Simulation summary

According to HSE06 ΔSCF on r2SCAN geometries, a Zn atom (neighbours O at 1.88, 1.92, 2.06 and 2.08 Å; nearest metal Zn at 3.03 Å; 2.51 Å from the defect) at interstitial H (charge +1; as a hydroxyl; nearest metals Zn at 2.5 Å, Ga at 2.5 Å, In at 2.6 Å, In at 3.4 Å and In at 3.4 Å) in InGaZnO$_{4}$ (amorphous) (remark: not checked against measurements; a learned potential made the glass; without the cell's charged background, about 0.2 eV higher per unit of positive charge) has a core-level Zn 2p binding-energy shift (relative to its element's mean in the defect-free film) of 0.03 eV.